Computed values

tungsten (Im-3m), midpoint of the γ-line for 1/2[1-11] displacement on (110), in a short supercell by PBEsol on r2SCAN geometries (remark: not checked against measurements) => GSFE 1829 mJ/m²
hcp Ru0.917Mo0.083 random solid solution with the (0001) plane displaced by (1/2)(1/3)[1-100], without segregation by PBEsol on r2SCAN geometries (remark: not checked against measurements) => generalized stacking fault energy (GSFE) 950 mJ/m²
midpoint of the γ-line for 1/6[11-2] slip on (111) in a disordered fcc Cu0.75Zn0.25 solid solution, without segregation by RPBE on r2SCAN geometries (remark: not checked against measurements) => generalized stacking fault energy (GSFE) 119 mJ/m²
the midpoint of the slip by 1/2[1-11] on (110) in a random bcc W0.5Ta0.5 alloy, without segregation by DFT-r2SCAN (remark: not checked against measurements) => generalized stacking fault energy (GSFE) 1344 mJ/m²
body-centered cubic W0.75V0.25 random alloy midway through 1/2[1-11] slip on the (110) plane, without segregation by RPBE on r2SCAN geometries (remark: not checked against measurements) => generalized stacking fault energy (GSFE) 1655 mJ/m²
midpoint of the γ-line for 1/6[11-2] slip on (111) in a disordered fcc Ag0.75Mg0.25 solid solution, without segregation by RPBE on r2SCAN geometries (remark: not checked against measurements) => generalized stacking fault energy (GSFE) 76.3 mJ/m²
midpoint of the γ-line for 1/6[11-2] slip on (111) in a disordered fcc Al0.833Mg0.167 solid solution, without segregation by DFT-r2SCAN (remark: not checked against measurements) => generalized stacking fault energy (GSFE) 158 mJ/m²
Ir (Fm-3m), midpoint of the slip by 1/6[11-2] on (111), in a short supercell by RPBE on r2SCAN geometries (remark: not checked against measurements) => GSFE 630 mJ/m²
body-centered cubic W0.917Ti0.083 random alloy midway through 1/2[1-11] slip on the (110) plane, without segregation by RPBE on r2SCAN geometries (remark: not checked against measurements) => generalized stacking fault energy (GSFE) 1735 mJ/m²